Simulation summary

- Hf2IrAl3 [R-3m], (02-21) surface: DFT (r2SCAN) work function 4.11 eV
- Mg3Zn(O2)4 [R-3]: DFT (r2SCAN) density 3.89 g/cm^3, signed distance to the hull of all other phases (positive above) 144 meV per atom, E_coh 4.07 eV atom⁻¹
- triclinic AgAu3O6 [P1, triclinic]: DFT (r2SCAN) shear modulus 43 GPa, elastic modulus 112 GPa
- tetragonal Nb5Ge3 [I4/mcm, tetragonal]: DFT (r2SCAN) net magnetization 0.00 Bohr magnetons per atom
- orthorhombic Rb4NaGaP2 [Ibam, orthorhombic]: DFT (r2SCAN) formation energy -0.39 eV atom⁻¹
- hexagonal scandium oxysulfide (Sc2O2S) [P6_3/mmc, hexagonal], (10-10) facet: DFT (r2SCAN) surface formation energy 0.93 J/m2
- YTc2 [Fd-3m]: r2SCAN, harmonic r2SCAN-calculated lowest optical vibrational frequency at Γ (minus sign for imaginary modes) 97 1/cm, maximum Γ-point phonon frequency ω_max (r²SCAN, no non-analytic term correction) 263 1/cm, lowest cell-doubling phonon frequency (r2SCAN, negative if imaginary) -51 1/cm, r2SCAN most negative phonon frequency (0 if no imaginary modes) -54 1/cm, phonon cutoff frequency from r2SCAN 263 1/cm
- tetragonal Ga4GeN5 [I-4, tetragonal], (120) facet: r2SCAN+rVV10 surface formation energy 1.11 J/m2
- monoclinic SrSeF [C2/m, monoclinic], (11-1) facet: r2SCAN+U (remark: perhaps lowered by a distortion) surface formation energy 0.32 J/m2
- cubic TaVRe2 [Fm-3m, cubic]: r2SCAN, for the best-conducting or the mean polarisation (remark: above a zero of ε1 at 0.36 eV that is too damped to count) lowest plasmon energy for the most conductive or the average polarisation 16.29 eV
- orthorhombic YSb3S6 [Pmn2_1, orthorhombic]: HSEsol formation energy -0.79 eV atom⁻¹
- Mg6Si4C4O7 [P-3m1]: DFT (PBEsol) net magnetization 0.00 Bohr magnetons per atom
- monoclinic Cu2NiGeO4 [C2/m, monoclinic], temperature: 300: Boltzmann equation in the hybrid HSE06 (remark: without scattering by spins) κl,avg (HSE06, T = 300 K) 28.8 W/(m·K), smallest eigenvalue of κ_lat (HSE06, phonon BTE, T = 300 K) 20.87 W/(m·K), κL,max/κL,min at 300 K (HSE06, BTE) 1.95
- rhombohedral PbBi3 [R-3m, rhombohedral]: r2SCAN+D4, from the Fermi surface directionally averaged Drude plasma energy 3.16 eV
- tetragonal TlZn2AuTe4 [I-42m, tetragonal]: DFT (r2SCAN) compression modulus 46 GPa
- cubic TiTaTc2 [Fm-3m, cubic]: DFT (r2SCAN) shear modulus 106 GPa, elastic modulus 279 GPa
- rhombohedral Sc21Zr6N26 [R-3m, rhombohedral]: DFT (r2SCAN) width of the transparency window above the lowest plasmon 0.00 eV, hyperbolic bandwidth 0.00 eV, CIELAB chroma 18, color coordinate L* 39, redness (a*) 2, color coordinate b* -18
- chalcopyrite lithium gallium telluride [I-42d, tetragonal], gap: HSE06, wavelength: 248, period: 100, width: 30, height: 190: Meep, on r2SCAN+rVV10 with the gap of HSE06 extinction ratio of the wire grid at 248 nm 59.4 dB, transmission of the wire grid at 248 nm 32 %
- orthorhombic HfTi2Nb3 [Cmmm, orthorhombic]: DFT (PBEsol) compression modulus 140 GPa
- orthorhombic ScSbTe3 [Pnma, orthorhombic]: a model fitted to full electron-phonon transport (PBEsol, on bands fitted to HSE06's, with spin-orbit coupling) (remark: not converged) p-type PF_max (averaged over directions, model fitted to full electron-phonon matrix elements) 6.7 μW/(cm K²)
- trigonal GeSi2 [P-3m1, trigonal]: r2SCAN+rVV10 volume per atom 20.8 Å^3/atom
- trigonal Li2Ca7Mg12P12S2 [P3m1, trigonal]: hybrid DFT (HSE06) volume per atom 21.1 Å^3/atom
- tetragonal Ti4Pd [I4/mmm, tetragonal]: DFT (r2SCAN) formation energy -0.23 eV atom⁻¹
- Sc2GeAsO2 [P21/m]: DFT (r2SCAN) density 4.77 g/cm^3, E_coh 5.75 eV atom⁻¹, N(EF) 0.156 per eV per atom
- hexagonal lanthanum monosulfide (LaS) [P6_3/mmc, hexagonal]: time-dependent r2SCAN main EELS peak energy (TDDFT) 27.1 eV
- hexagonal LiMgV4N6 [P6_322, hexagonal]: DFT (r2SCAN) net magnetization 0.00 Bohr magnetons per atom
- trigonal InGe2Te [P-3m1, trigonal]: r2SCAN+rVV10 compression modulus 34 GPa
- monoclinic Zr6AsS4 [C2/m, monoclinic]: DFT (r2SCAN) formation energy -1.41 eV atom⁻¹
- orthorhombic SrWSiN4 [Pca2_1, orthorhombic]: DD-r2SCANH with spin-orbit coupling DD-r²SCANH direct–fundamental gap difference Eg,dir − Eg 0.12 eV
- brannerite-type ZnV2O6 [C2/m], temperature: 300: Boltzmann equation in r2SCAN average relative linewidth ⟨Γ/ω⟩ at 300 K from the r2SCAN phonon Boltzmann equation 8.96 %
- cubic LiScPt [F-43m, cubic]: DFT (r2SCAN) formation energy -0.71 eV atom⁻¹
- monoclinic PtGaSnIrS2 [P2_1, monoclinic]: hybrid DFT (HSE06) formation energy -0.56 eV atom⁻¹